Calculated properties

formula, space group, system, functional, remark, highest zone-center phonon [cm-1]
TiMo, Cmmm, +3% uniaxial strain along [001], MACE-MPA-0 (machine-learned potential), without LO-TO splitting, 218